* zinc-blende-structure ZnS(110), clean, etch step F2(g) → F (on 1 S) + F (on 1 Zn) (F2 breaking its F-F bond), periodic surface cell, 1.22 nm² in area: rev-vdW-DF2//r2SCAN+rVV10 (remark: not checked against measurements) E(product) − E(separated reactants) -3.28 eV
* polar orthorhombic HfO2 (space group Pca21), C–Mg complex (C_O–Mg_Hf), charge +2, at a 3-fold site of O, C1 symmetry, local vibrational mode: the highest of 3, mainly a stretch of O-C: r2SCAN meta-GGA (remark: its lab check passed, but had no case like this) harmonic wavenumber ν̃ 1312 cm-1, harmonic frequency with ¹³C substituted for ¹²C at the defect C atom 1281 cm-1, harmonic vibrational frequency with ¹⁸O substituted for ¹⁶O at an O site 1.30 Å from the defect C atom 1289 cm-1
* a-In-Ga-O (cation ratio In:Ga = 1:5), Ga atom (neighbours O at 1.79, 1.85 and 2.00 Å; H at 1.52 Å; nearest metal Ga at 3.18 Å; 1.52 Å from the defect) at an O vacancy holding one H (charge -1; as H on metal; the missing O was bonded to 1 In and 2 Ga; nearest metals Ga at 1.8 Å, In at 2.1 Å, Ga at 2.1 Å, Ga at 3.4 Å and Ga at 3.6 Å): HSE06 ΔSCF on r2SCAN geometries (remark: not checked against measurements; a learned potential made the glass; metals trap two of the electrons, and in HSE06 such forms are almost never as stable as charge +1; without the cell's charged background, about 0.2 eV higher per unit of positive charge) Ga 2p core-level binding energy shift relative to the Ga average in the defect-free film -1.06 eV
* α-cristobalite SiO2(101) with 4.9 single silanols per nm², reaction O-AlH2(NEtMe2)* + NH3 → O-AlH(NH2)(NEtMe2)* + H2 (co-reactant's ligand exchange; following O-H* + AlH3(NEtMe2) → O-AlH2(NEtMe2)* + H2; the grafted Al is bonded to one O of the surface), 1.63 nm² cell: r2SCAN+rVV10 vacuum-referenced highest occupied level of the unreacted slab -6.57 eV, lowest unoccupied energy level of the starting slab with respect to vacuum -0.93 eV, out-of-plane dipole moment change per cell from the starting surface to the transition state (outward positive) 0.26 e Å